Computed values

1. NbVW (P-3m1), [0001], [1-100] shear strain component = +3.6%: SevenNet-0 (machine-learned potential) lowest optical phonon at the zone centre (negative if imaginary) 75.27 cm⁻¹
2. Mg3O4Zn (Pmmm), at 8 GPa: DFT-HSE06 calculated band gap 5.1 eV
3. AgAlZr2 (P4/mmm), [110] axis strained uniaxially by +1%: DFT-HSE06 (remark: without LO-TO splitting) highest zone-center phonon frequency 298 cm⁻¹
4. Al2GaN3 (I4/mmm), at 20 GPa: DFT-r2SCAN (remark: doubtful) lattice thermal conductivity along the c axis at 300 K 40.94 W/(m K)
5. Al4As3GaP2 (R3m): DFT-r2SCAN hole mass (harmonic mean over directions) 0.268 m_e
6. AuCu2PdPt (Cm), at 10 GPa: vdW-DF3-opt1 density of states within about 0.2 eV of the Fermi level 0.418 states/eV per atom
7. SiZn (P21/m): DFT (LDA) (remark: doubtful: it includes the strain energy of another functional's geometry) formation energy 0.2 eV per atom
8. InN4Sc2Y (R-3m): DFT-PBEsol elastic Debye temperature 645.0 K
9. C3HfTi2 (Immm): PET-OMat-S (machine-learned potential) shear modulus (Hill average) 154.8 GPa, Young's modulus (Hill average) 383.6 GPa, Poisson's ratio (Hill average) 0.239, longitudinal speed of sound in a polycrystal 7.618 km/s, transverse speed of sound in a polycrystal 4.461 km/s, elastic Debye temperature 661.4 K
10. Ag2BrF4Na3 (Cm): r2SCAN+D3(BJ) formation energy -2.0 eV per atom
11. Ge2O7ScY (C2), (001) biaxial strain, ε_∥ = -2.4%, ε_⊥ = 0: DFT-r2SCAN calculated smallest direct gap 4.995 eV
12. SnGe4Pb (Imm2), at 3 GPa: optB88-vdW (remark: without LO-TO splitting) highest zone-center phonon frequency 249 cm⁻¹